gaseous NiMe2(cod)⁺ (doublet, rearranged, cation of: (1,5-cyclooctadiene)dimethylnickel) was studied in ωB97X-D3(BJ), where its distance between the closest pair of nickel and carbon atoms equals 2.133 Å.